Simulation summary

r²SCAN run on cubic lanthanum oxide, B-on-O substitution finished: shortest B–O bond length, q = +2 = 1.39 Å, off-center displacement of B (charge state +2) = 2.51 Å, shortest B–O bond length, q = 0 = 1.44 Å, off-center displacement of B (charge state 0) = 1.93 Å, shortest B–O bond length, q = -1 = 1.55 Å, off-center displacement of B (charge state -1) = 1.92 Å